Calculated properties

Within HSE06 ΔSCF on r²SCAN+rVV10 geometries, a surface Zr atom (bonded to 5 O, and to F of the adsorbate; 1.4 Å below the adsorbate-free surface's top heavy atom) beside reacted XeF2 (split into Xe (on Zr) and 2 × F (on Zr)) on clean monoclinic ZrO2(-111) surface (at a coverage of 0.75/nm²) (remark: its lab check passed, but had no case like this; other products may be lower; less sure for a transition metal in a compound) is found to have a ΔBE(Zr 3d5/2) vs. the substrate peak of 0.13 eV.